Simulation summary

1. H2CdF4 [C2/m]: rev-vdW-DF2 harmonic mean of the directional hole effective masses 2.769 m0